Compound  Symmetry  Theory  SOC-corrected cohesive energy [eV/atom]
Hf2MgO5  No. 63  r²SCAN  7.04
C14H15F6IrO  No. 2  r2SCAN+rVV10  4.73
RhIrCl6  C2  r2SCAN+rVV10  3.38
CuTa2O6 (copper(II) tantalate)  No. 2  r²SCAN  6.51
TaCa7Si2N9  No. 11  r²SCAN  5.34
Rh2PtNa2O6  No. 12  r²SCAN  4.35
PtCuLi2O4  No. 10  r²SCAN  4.23
WFeSi  F-43m  r²SCAN  5.76
IrLiNaCl6  No. 163  r²SCAN  3.14
Sc5Pt3  P4/ncc  r²SCAN  5.52
ordered Hf0.5Ti0.5Rh  No. 123  r²SCAN  6.11
TaY6O12  No. 148  r²SCAN  7.14
antifluorite potassium chloroplatinate  -  r2SCAN+rVV10  3.20
HfNa6F12  No. 2  r²SCAN  4.14
MgPt2RhO6  Cmmm  r²SCAN  4.59
XeF4  P21/c  r2SCAN+rVV10  1.49